DFT results

According to rVV10, a freestanding sheet of Ca2 Cd1 I6 in No. 12 (1L) has a formation energy per atom of -1.54 eV/atom.